r2SCAN+rVV10 predicts that Rb3SrCd2Br9 [#164] has a field gradient Vzz (Sr) of -1.54 ×10²¹ V/m², a field gradient's asymmetry (Sr) of 0.00, a quadrupole coupling size (Sr) of 11.3 MHz, a highest NQR line (Sr) of 1.89 MHz, a field gradient Vzz (Cd) of 0.28 ×10²¹ V/m² and a field gradient's asymmetry (Cd) of 0.00.

r2SCAN+SOC predicts that Ag5PS4Cl2 [#38] has a valence spin splitting of 0.00 meV, a valence spin splitting coefficient α of 0.07 eV Å and a conduction spin splitting of 0.00 meV.

r²SCAN predicts that Ta5FeRu4 [#123] has a log moment slope with log volume of 1.05 and a hydrostatic bulk modulus of 250 GPa.

r²SCAN predicts that Zr2PdAl3 [#166] has a states at the Fermi level of 0.51 per eV per atom.

r2SCAN+rVV10 gives C6H12N2O4 [P21] an energy above hull of 123 meV/atom, a cohesive energy of 4.48 eV/atom and a density of 1.50 g/cm³.

r²SCAN gives NaInP2O7 [#5] a nearest neighbours (P–O) of 1.51 Å, a nearest neighbours (In–O) of 2.13 Å and a nearest neighbours (Na–O) of 2.26 Å.

r²SCAN predicts that Ca2PtAl4Ge2 [#139] has a field gradient Vzz (Ca) of 0.56 ×10²¹ V/m², a field gradient's asymmetry (Ca) of 0.00, a quadrupole coupling size (Ca) of 0.549 MHz, a highest NQR line (Ca) of 0.118 MHz, a field gradient Vzz (Al) of 3.47 ×10²¹ V/m² and a field gradient's asymmetry (Al) of 0.85.

r2SCAN+rVV10 predicts that C12H11N5O2S [#2] has a mean Bader charge (C) of 0.33 e, a mean Bader charge (H) of 0.13 e, a mean Bader charge (O) of -1.14 e, a mean Bader charge (N) of -0.66 e and a mean Bader charge (S) of 0.13 e.